{"formula": "Pt₃S₆Se₄V₂", "sg": "P3m1", "case": "in the unit cell of Nb₂Pt₃S₆Se₄", "xc": "PBEsol+DMFT", "largest local d moment surviving at long times in the paramagnet [μB]": 1.192, "max. instantaneous d moment [μB]": 2.027, "quasiparticle mass enhancement": 1.925}
{"formula": "Cr2NbWN4", "sg": "P3m1", "xc": "PBEsol+DMFT", "largest local d moment surviving at long times in the paramagnet [μB]": 0.573, "max. instantaneous d moment [μB]": 2.018, "quasiparticle mass enhancement": 1.330}
{"formula": "RuZn₇", "sg": "Fm3̄m", "xc": "PBEsol+DMFT", "largest local d moment surviving at long times in the paramagnet [μB]": 0.129, "max. instantaneous d moment [μB]": 1.339, "quasiparticle mass enhancement": 1.091}
{"formula": "CoMn₂Pt", "sg": "Cmmm", "case": "in the unit cell of Mn₂CoNi", "xc": "PBEsol+DMFT", "largest local d moment surviving at long times in the paramagnet [μB]": 0.974, "max. instantaneous d moment [μB]": 2.217, "quasiparticle mass enhancement": 2.070}
{"formula": "GeMn₂Ni", "sg": "P4/mmm", "xc": "PBEsol+DMFT", "largest local d moment surviving at long times in the paramagnet [μB]": 2.472, "max. instantaneous d moment [μB]": 2.938}
{"formula": "Ir₈Ru", "sg": "I4/mmm", "case": "[100] axis strained uniaxially by -3%", "xc": "PBEsol+DMFT", "largest local d moment surviving at long times in the paramagnet [μB]": 0.090, "max. instantaneous d moment [μB]": 1.564, "quasiparticle mass enhancement": 1.026}
{"formula": "IrO₈Ti₂W", "sg": "Cmm2", "case": "at 5 GPa", "xc": "PBEsol+DMFT", "largest local d moment surviving at long times in the paramagnet [μB]": 0.037, "max. instantaneous d moment [μB]": 1.185, "quasiparticle mass enhancement": 1.020}
{"formula": "CaFe₂Si₂", "sg": "I4/mmm", "case": "[001] axis strained uniaxially by -2%", "xc": "PBEsol+DMFT", "largest local d moment surviving at long times in the paramagnet [μB]": 0.483, "max. instantaneous d moment [μB]": 1.740, "quasiparticle mass enhancement": 1.583}